Within PBEsol+DMFT, Zr$_2$PdAs$_3$ (P$\bar{4}$m2) is found to have a long-time d-shell moment in the paramagnet (maximum over sites) of 0.011 μB, a largest unscreened (instantaneous) d-shell local moment of 0.793 μB and a m*/m$_{band}$ of 1.008.

CoCu$_2$In$_2$ (P3m1) (at 16 GPa) was studied in PBEsol+DMFT, where its long-time d-shell moment in the paramagnet (maximum over sites) equals 0.360 μB, its largest unscreened (instantaneous) d-shell local moment equals 1.397 μB and its m*/m$_{band}$ equals 1.435.

VMnIrPt (Pmmm) was studied in PBEsol+DMFT, where its long-time d-shell moment in the paramagnet (maximum over sites) equals 1.782 μB, its largest unscreened (instantaneous) d-shell local moment equals 2.624 μB and its m*/m$_{band}$ equals 3.108.

Within PBEsol+DMFT, ordered RbVBr$_{2.5}$Cl$_{0.5}$ (Amm2) (remark: not the ground state) is found to have a long-time d-shell moment in the paramagnet (maximum over sites) of 2.961 μB and a largest unscreened (instantaneous) d-shell local moment of 3.046 μB.

Within PBEsol+DMFT, MoCuAl$_2$ (P4/mmm) is found to have a long-time d-shell moment in the paramagnet (maximum over sites) of 0.351 μB, a largest unscreened (instantaneous) d-shell local moment of 1.717 μB and a m*/m$_{band}$ of 1.313.

Within PBEsol+DMFT, ordered NbW$_{0.5}$Mo$_{0.5}$ (Fm$\bar{3}$m) is found to have a long-time d-shell moment in the paramagnet (maximum over sites) of 0.086 μB, a largest unscreened (instantaneous) d-shell local moment of 1.752 μB and a m*/m$_{band}$ of 1.063.

Within PBEsol+DMFT, NbPt (P4/mmm) is found to have a long-time d-shell moment in the paramagnet (maximum over sites) of 0.047 μB, a largest unscreened (instantaneous) d-shell local moment of 1.721 μB and a m*/m$_{band}$ of 1.072.

Within PBEsol+DMFT, Ti$_2$RuSi$_2$ (C2/m) is found to have a long-time d-shell moment in the paramagnet (maximum over sites) of 0.150 μB, a largest unscreened (instantaneous) d-shell local moment of 1.626 μB and a m*/m$_{band}$ of 1.170.

Within PBEsol+DMFT, stannite-type Cu$_2$MnSnS$_4$ (+1.5% biaxial strain in the (110) plane, other dimensions held) is found to have a long-time d-shell moment in the paramagnet (maximum over sites) of 4.497 μB and a largest unscreened (instantaneous) d-shell local moment of 4.542 μB.

IrNiCu$_2$ (P4mm) was studied in PBEsol+DMFT, where its long-time d-shell moment in the paramagnet (maximum over sites) equals 0.157 μB, its largest unscreened (instantaneous) d-shell local moment equals 1.037 μB and its m*/m$_{band}$ equals 1.216.

Within PBEsol+DMFT, HfV$_3$Si$_2$C$_6$ (P3m1) is found to have a long-time d-shell moment in the paramagnet (maximum over sites) of 0.288 μB, a largest unscreened (instantaneous) d-shell local moment of 1.707 μB and a m*/m$_{band}$ of 1.177.

PdAuCuSn$_2$ (P3m1) was studied in PBEsol+DMFT, where its long-time d-shell moment in the paramagnet (maximum over sites) equals 0.006 μB, its largest unscreened (instantaneous) d-shell local moment equals 0.675 μB and its m*/m$_{band}$ equals 1.005.